Simulation summary

bare Ru(0001) surface, ordered monolayer of the alcohol C4H10O (R-OH → RO* + ½ H2, R = butyl), surface density 3.97 molecules per nm², 1 in each cell
functional: r2SCAN+rVV10 on rev-vdW-DF2 geometries
remark: this kind of calculation missed its lab check; such changes were mostly too negative
work function shift relative to the uncoated surface: -1.92 eV

bare Co(0001), ordered monolayer of the phosphonic acid C11H25O4P (R-PO(OH)2 → RPO3H* + ½ H2, R = 11-hydroxyundecyl), 4.76 molecules per nm², 1 per cell
functional: optB88-vdW on rev-vdW-DF2 geometries
remark: this kind of calculation missed its lab check; such changes were mostly too negative; noisy by about 0.05 eV
work function shift relative to the uncoated surface: -1.22 eV

pristine m-WO₃(001), ordered monolayer of the sulfonic acid C4H10O3S (R-SO3H → RSO3* + H*, R = butyl, H* on a surface anion), surface density 3.69 molecules per nm², 2 in each cell
functional: BEEF-vdW on rev-vdW-DF2 geometries
remark: this kind of calculation missed its lab check; such changes were mostly too negative; protons moved, so the layer isn't quite the equation's product
Φ_coated − Φ_uncoated (step in E_vac at zero band bending): -0.95 eV

pristine m-HfO₂(-111), ordered monolayer of the carboxylic acid C13H10O2 (R-COOH → RCOO* + H*, R = biphenyl-4-yl, H* on a surface anion), surface density 4.58 molecules per nm², 2 in each cell
functional: rev-vdW-DF2
remark: this kind of calculation missed its lab check; such changes were mostly too negative
Φ_coated − Φ_uncoated (step in E_vac at zero band bending): -2.14 eV